DFT results

Q: What does r²SCAN ΔSCF on r²SCAN+rVV10 geometries give for an O atom (in C5O5W; bonded to C, and to Hf of the surface; one of 2 alike) of the adsorbed product of the step W(CO)6 → W(CO)5* + CO on hydroxylated m-HfO₂(1̄11) with terminal and bridging OH coverages of 2.3 and 2.3 nm⁻² (adsorbed at an areal density of 0.76/nm²) (remark: its lab check passed, but had no case like this; the product may have lower forms)?
A: The core-level O 1s binding energy (from the vacuum level of the adsorbate-free surface, calibrated to one measured line) is 538.31 eV, the core-level O 1s binding-energy shift (relative to the substrate's own line) is 3.11 eV, the initial-state part of the O 1s shift (relative to the substrate's own line) is 2.69 eV and the final-state (screening) part of the O 1s shift (relative to the substrate's own line) is 0.42 eV.